r2SCAN+U predicts that Rb₃FeO₃ (space group No. 12) has an atomic volume of 20.2 A^3/atom.